First-principles data

We ran HISS on the Hf-Ge pair (HfSi–GeSi) in β-Si$_{3}$N$_{4}$ (net spin 1 μB at charge -1 and 0 μB at charge -2, in a metastable form at charge -2) (remark: one charge is never the lowest (negative U)) and found that its mass-weighted displacement ΔQ between the charge states (-1/-2) is 2.23 amu^½ Å and its largest displacement of an atom between the charge states (-1/-2) is 0.23 Å.